Computed values

Q: What does r2SCAN ΔSCF on r2SCAN+rVV10 geometries give for a surface N atom (bonded to 2 Si, and to Ta of the adsorbate; 0.2 Å below the adsorbate-free surface's top heavy atom) beside intact adsorbed TaCl5 on bare β-Si3N4(0001) (coverage 0.67 per nm²) (remark: its lab check passed, but had no case like this; the surface is metastable, as it has a lower form; partly dissociated, with a bond stretched by over 18%)?
A: The initial-state part of the N 1s shift (relative to the substrate's own line) is 1.42 eV.

Q: What does r2SCAN ΔSCF on r2SCAN+rVV10 geometries give for an N atom (in C8H24N4Ta; bonded to 2 C and Ta; one of 3 alike) of reacted Ta(NMe2)5 (split into C8H24N4Ta (on Mo and O) and C2H6N (on Mo)) on Mo(110), with half a layer of O in threefold hollows (2×1) (coverage 0.89 per nm²) (remark: not checked against measurements; other products may be lower)?
A: The initial-state part of the N 1s shift (relative to N bonded to 2 C and Ta in gaseous Ta(NMe2)5, a mean over 5 such atoms, after adding the adsorbate-free surface's work function) is 2.41 eV.